[HSE06 on r2SCAN geometries] indium zinc oxide (amorphous, 1 In per 5 Zn), Zn atom (bonded to 4 O; 3.48 Å from the defect) at an O vacancy (charge +2; the missing O was bonded to 1 In and 3 Zn; nearest metals Zn at 2.2 Å, In at 2.3 Å, Zn at 2.3 Å, Zn at 2.5 Å and Zn at 3.3 Å) (remark: such values missed their lab check; a learned potential made the glass; the sign means little, as η is near 1): ⁶⁷Zn quadrupolar coupling constant C_Q = 11.3 MHz
[LAK on r2SCAN geometries] amorphous In-Ga-Zn oxide (In:Ga:Zn = 1:3:6), Zn atom (bonded to 4 O; 3.81 Å from the defect) at interstitial H (charge -1; as H on metal; nearest metals Zn at 1.7 Å, Zn at 1.7 Å, Ga at 2.9 Å, Zn at 3.1 Å and Ga at 3.4 Å) (remark: such values missed their lab check; a learned potential made the glass; usually not the lowest form at this charge): ⁶⁷Zn quadrupolar coupling constant C_Q = -18.7 MHz
[HSE06 on r2SCAN geometries] amorphous Ga-Zn oxide (Ga:Zn = 1:5), Zn atom (bonded to 4 O; 3.18 Å from the defect) at interstitial H (charge -1; as H on metal; nearest metals Zn at 1.6 Å, Ga at 2.6 Å, Zn at 2.7 Å, Zn at 3.0 Å and Ga at 3.0 Å) (remark: such values missed their lab check; a learned potential made the glass; usually not the lowest form at this charge; includes a lasting rearrangement of the glass): ⁶⁷Zn quadrupolar coupling constant C_Q = 14.4 MHz